Simulation summary

Crystal; System; Theory; Remark; Result
a free-standing (-101) film of 8 cation layers cut from monoclinic (P21/c) ZrO2; with 1 × (O added as a peroxide) on each face per 35 Å² cell; r²SCAN+rVV10; not checked against measurements; spacing between cation layers 7 and 8 (counted from the face with the higher vacuum level) 1.819 Å
free-standing (101) slab of polar orthorhombic (Pca21) Hf₀.₅Zr₀.₅O₂ with 8 cation layers; polar axis c, Hf and Zr in alternate planes, at -1.5% biaxial strain, with 1 × (OH⁻ added on the positive face and H⁺ added on the negative face) per 36 Å² cell; r²SCAN+rVV10; not checked against measurements; spacing between cation layers 7 and 8 (counted from the polarization's positive face) 1.669 Å
a free-standing (011) film of 16 cation layers cut from polar orthorhombic (Pca21) HfO2; polar axis c, bare, faces named by its polarization as cut; r²SCAN+rVV10; "not checked against measurements; the film left that phase as it relaxed, and what it became depends on the search; the phase may yet survive in DFT; a lower form may have been missed"; "spacing between cation layers 7 and 8 (counted from the polarization's positive face) 1.349 Å; spacing between cation layers 8 and 9 (counted from the polarization's positive face) 2.326 Å; spacing between cation layers 9 and 10 (counted from the polarization's positive face) 1.348 Å; spacing between cation layers 10 and 11 (counted from the polarization's positive face) 2.336 Å; spacing between cation layers 11 and 12 (counted from the polarization's positive face) 1.332 Å; spacing between cation layers 12 and 13 (counted from the polarization's positive face) 2.371 Å"